rhombohedral In2Ga2PSb3 [R-3m] / r2SCAN / DOS within ~0.4 eV of E_F: 0.470 states/eV per atom